{"compound": "Al2Cu", "space_group": "P-3m1", "system": "+2% biaxial strain in the (0001) plane, other dimensions held", "method": "r2SCAN meta-GGA", "remark": "without LO-TO splitting", "highest phonon wavenumber at q = 0 (without LO–TO splitting) [cm⁻¹]": 338}
{"compound": "TeMo3O12", "space_group": "Pm", "method": "DFT-LDA", "remark": "doubtful", "average DOS within approximately ±0.4 eV of the Fermi level [states/eV per atom]": 0.096}
{"compound": "SnSiO4", "space_group": "Pmmm", "system": "at 10 GPa", "method": "rigid-ion Morse (force field)", "average volume per atom [Å^3/atom]": 9.8}
{"compound": "Pb4SnSe5", "space_group": "I4/mmm", "system": "+2% biaxial strain in the (001) plane, other dimensions held", "method": "HSE06 hybrid DFT", "calculated lowest direct band-gap energy E_dir [eV]": 0.623}
{"compound": "CsCl-type InY", "method": "rSCAN", "average DOS within approximately ±0.2 eV of the Fermi level [states/eV per atom]": 0.478, "average Fermi velocity [10⁵ m/s]": 4.801}
{"compound": "Y4P2S3", "space_group": "P-6m2", "method": "DFT-LDA", "average volume per atom [Å^3/atom]": 23.2}
{"compound": "CdCuBr4", "system": "sheet", "method": "DFT (PBE)", "calculated bandgap energy [eV]": 0.00}
{"compound": "ZnCd3Se4", "space_group": "I-42m", "system": "-0.8% uniaxial strain along [110]", "method": "PBE+D3(BJ)", "a [Å]": 6.384, "unit-cell parameter c [Å]": 9.198, "ρ [g/cc]": 6.365, "average nearest-neighbor distance ⟨dNN⟩ [Å]": 2.619, "minimum distance from Zn to its nearest neighbors [Å]": 2.556, "largest Zn–ligand distance in the first coordination shell [Å]": 2.564}
{"compound": "Al2B2N3Sb", "space_group": "Amm2", "method": "r2SCAN meta-GGA", "average DOS within approximately ±0.2 eV of the Fermi level [states/eV per atom]": 0.170}
{"compound": "KIO3", "space_group": "P1", "experimental value": "formation enthalpy -508.2 kJ/mol (298 K)", "method": "PBE+D3", "formation energy [eV/atom]": -0.86}
{"compound": "TmAgGe", "space_group": "P-62m", "method": "DFT-LDA", "calculated bandgap energy [eV]": 0.00}
{"compound": "In5Ga3Se5S3", "space_group": "Pm", "system": "+3% biaxial strain in the (001) plane, other dimensions held", "method": "r²SCAN+D3(BJ)", "electron effective mass m* [m_e]": 0.14}
{"compound": "In7GaZrSe7", "space_group": "P3m1", "method": "vdW-DF-C09", "average volume per atom [Å^3/atom]": 27.8}
{"compound": "rocksalt PbTe", "system": "-1% uniaxial strain along [001]", "experimental value": "unstrained PbTe (rocksalt, Fm-3m): smallest direct gap 0.32 eV (300 K)", "method": "LDA+SOC", "calculated lowest direct band-gap energy E_dir [eV]": 0.190}
{"compound": "Ge4SSe3", "space_group": "Pm", "method": "rev-vdW-DF2", "average volume per atom [Å^3/atom]": 22.8}
{"compound": "Li2AuAgSn2", "space_group": "P-6m2", "system": "-2% biaxial strain in the (0001) plane", "method": "RPBE+D3", "average volume per atom [Å^3/atom]": 19.2}
{"compound": "In4GeO8", "space_group": "C2/m", "method": "MACE-MPA-0 (machine-learned potential)", "remark": "without LO-TO splitting", "highest phonon wavenumber at q = 0 (without LO–TO splitting) [cm⁻¹]": 671}
{"compound": "Cr3Ga9C5", "space_group": "Amm2", "method": "DFT (PBE)", "formation energy [eV/atom]": 0.54}
{"compound": "anti-CdCl2-type Cs2O", "space_group": "R-3m", "method": "DFT (PBE)", "directional harmonic mean hole mass ⟨1/mh*⟩⁻¹ [m_e]": 2.428}
{"compound": "TaNbTe8", "space_group": "P422", "method": "DFT (PBE)", "arithmetic mean of the Voigt and Reuss shear moduli [GPa]": 20.50, "E_Hill [GPa]": 51.02, "elastic constant C11 [GPa]": 73.14, "elastic constant C12 [GPa]": 15.81, "elastic constant C13 [GPa]": 8.90, "elastic constant C33 [GPa]": 86.09}
{"compound": "CuCrOS", "space_group": "Pm", "method": "DFT (PBE)", "remark": "doubtful: it includes the strain energy of another functional's geometry", "formation energy [eV/atom]": -0.86}
{"compound": "Sr3Fe2O5Br2", "space_group": "I4/mmm", "system": "+1.5% biaxial strain in the (001) plane", "method": "DFT-LDA", "remark": "not the ground state", "net magnetization [Bohr magnetons per atom]": 0.64}
{"compound": "Hg2PF", "space_group": "R3m", "system": "at 4.5 GPa", "method": "DFT (PBE)", "calculated bandgap energy [eV]": 0.00}
{"compound": "MnFe2Ni9", "space_group": "P4/mmm", "method": "DFT (PBE)", "formation energy [eV/atom]": -0.10}